First-principles data

HISS gives O-site N near the a-Al2O3/a-InGa3Zn2O8 interface (0.7 Å from interface 1 in a-Al2O3, coordinated by 3 Al) (remark: one site in one model; a metastable level in HSE06; includes a wider rearrangement of the stack; its depth differs with its charge; the same calculation in HSE06 missed its lab check) a transition level above valence band of amorphous InGa3Zn2O8 (+3/+2) of 1.20 eV.
hybrid DFT (HSE06) gives interstitial O near the interface of amorphous HfO2 on amorphous InGa3Zn2O8 (1.0 Å into the amorphous InGa3Zn2O8 from interface 2, bonded to 1 Hf + 1 In + 2 O at charge +2, bonded to 2 Hf + 1 In at charge -2) (remark: one site in one model; the glass itself may hold the carrier; not converged with the cell's size; this method missed its lab check) a transition level above valence band of amorphous InGa3Zn2O8 (+2/+1) of 0.17 eV, a transition level below conduction band of amorphous InGa3Zn2O8 (+2/+1) of 2.69 eV, a transition level above valence band of amorphous HfO2 (+2/+1) of 0.08 eV and a transition level below conduction band of amorphous HfO2 (+2/+1) of 5.48 eV.